Simulation summary

Formula, Symmetry, Method, Remark, Result
BaSiZn, No. 194, DFT (PBEsol), -, density of states within about 0.2 eV of the Fermi level 0.346 states/eV per atom; shear modulus (Hill average) 33.25 GPa; Young's modulus (Hill average) 81.36 GPa; elastic constant C11 101.5 GPa; elastic constant C12 26.18 GPa; elastic constant C13 27.97 GPa
Re3S4Te2, No. 156, SCAN+rVV10, -, density of states within about 0.2 eV of the Fermi level 0.718 states/eV per atom
GaSbSe2Te, No. 160, DFT-LDA, "doubtful: the average over energy may be far from the value at the Fermi level itself, and can even change the other way", density of states within about 0.2 eV of the Fermi level 0.306 states/eV per atom
Al5S4Si, No. 87, DFT-LDA, -, density of states within about 0.2 eV of the Fermi level 0.252 states/eV per atom